First-principles data

crystal	symmetry	method	result
tetragonal Cl$_4$CsKPb	I4mm	r2SCAN+rVV10	shortest Pb–Cl bond length 2.76 Å; shortest K–Cl bond length 3.06 Å; shortest Cs–Cl bond length 3.26 Å
cubic MgMnO$_2$	Fd$\bar{3}$m	r2SCAN+U	shortest Mg–O bond length 2.12 Å; shortest Mn–O bond length 2.21 Å
BiNiB3O7	Aem2	r2SCAN+U	shortest B–O bond length 1.42 Å; shortest Ni–O bond length 1.99 Å; shortest Bi–O bond length 2.22 Å
monoclinic Cs$_4$O$_6$RbRe	C2/m	r²SCAN	shortest Re–O bond length 1.90 Å; shortest Rb–O bond length 2.79 Å; shortest Cs–O bond length 2.83 Å
trigonal CsKP	P$\bar{3}$m1	r2SCAN+rVV10	first-neighbor distance r(P–P) 2.25 Å; first-neighbor distance r(K–K) 3.18 Å; shortest Cs–K bond length 3.66 Å
SbOSe	C2	r2SCAN+rVV10	shortest Sb–O bond length 2.00 Å; first-neighbor distance r(Se–Se) 2.35 Å
C16H12O5	P-1	r2SCAN+rVV10	shortest H–O bond length 0.99 Å; shortest C–H bond length 1.08 Å; shortest C–O bond length 1.23 Å; first-neighbor distance r(C–C) 1.38 Å
monoclinic Cl$_3$GdPr	C2/m	r2SCAN+rVV10	shortest Gd–Cl bond length 2.78 Å; shortest Pr–Cl bond length 2.82 Å
hexagonal S$_2$V	P6$_3$mc	r2SCAN+rVV10	shortest V–S bond length 2.36 Å
tetragonal As$_4$CuNi$_3$Sr$_2$	P$\bar{4}$m2	r²SCAN	shortest Ni–As bond length 2.40 Å; shortest Cu–As bond length 2.49 Å; shortest Sr–As bond length 3.21 Å
Cs2SrCu2I6	C2/m	r2SCAN+rVV10	shortest Cu–I bond length 2.52 Å; shortest Sr–I bond length 3.21 Å; shortest Cs–I bond length 3.84 Å
orthorhombic In$_{13}$Sn$_3$	Amm2	r²SCAN	shortest In–Sn bond length 3.12 Å; first-neighbor distance r(Sn–Sn) 3.13 Å; first-neighbor distance r(In–In) 3.15 Å
Cs2NaLi3As2	Pm	r2SCAN+rVV10	shortest Li–As bond length 2.57 Å; first-neighbor distance r(Li–Li) 2.66 Å; shortest Na–As bond length 2.81 Å; shortest Cs–Li bond length 3.43 Å
monoclinic K$_2$O$_5$S$_2$	P2$_1$/m	r²SCAN	shortest S–O bond length 1.47 Å; shortest K–O bond length 2.69 Å
orthorhombic CuPt$_2$Ta	Pmmn	r²SCAN	shortest Ta–Pt bond length 2.66 Å; shortest Pt–Cu bond length 2.71 Å
CeU3O8	Cmmm	r2SCAN+U	shortest U–O bond length 2.28 Å; shortest Ce–O bond length 2.44 Å
cubic Cl$_6$Cs$_2$LiPu	Fm$\bar{3}$m	r2SCAN+U	shortest Li–Cl bond length 2.60 Å; shortest Pu–Cl bond length 2.72 Å; shortest Cs–Cl bond length 3.76 Å
tetragonal Ba$_2$Ga$_7$Ni	P$\bar{4}$m2	r²SCAN	first-neighbor distance r(Ga–Ga) 2.55 Å; shortest Ni–Ga bond length 2.55 Å; shortest Ba–Ga bond length 3.42 Å
MgTi8S16	P-3m1	r2SCAN+rVV10	shortest Ti–S bond length 2.38 Å; shortest Mg–S bond length 2.55 Å
orthorhombic CoGaMg	Imma	r²SCAN	first-neighbor distance r(Co–Co) 2.48 Å; shortest Co–Ga bond length 2.48 Å; shortest Mg–Co bond length 2.82 Å
monoclinic ordered K$_{0.5}$Na$_{0.5}$MnF$_3$	Cm	r2SCAN+U	shortest Mn–F bond length 2.10 Å; shortest Na–F bond length 2.36 Å; shortest K–F bond length 2.55 Å
monoclinic Br$_4$Te	C2/c	r2SCAN+rVV10	shortest Te–Br bond length 2.52 Å
MnOF	C2	r2SCAN+U	shortest Mn–O bond length 1.87 Å; shortest Mn–F bond length 1.93 Å
monoclinic Cr$_2$Rb$_2$Se$_6$Ti	C2/m	r2SCAN+rVV10	shortest Cr–Se bond length 2.54 Å; shortest Ti–Se bond length 2.56 Å; shortest Rb–Se bond length 3.36 Å